First-principles data

tetragonal NbHfN (P4/nmm) | PBEsol (remark: without LO-TO splitting) | highest zone-center phonon frequency 549 cm⁻¹